DFT results

Formula & Symmetry & Case & Functional & Surface energy σ [J/m2] \\
\hline
CaY$_{2}$O$_{2}$(100) & I4/mmm & 9.7 Å thick & SevenNet-0 (machine-learned potential) & 0.54 \\
Hf$_{2}$WIrO$_{8}$(100) & Cmm2 & 10.2 Å thick & r²SCAN & 1.86 \\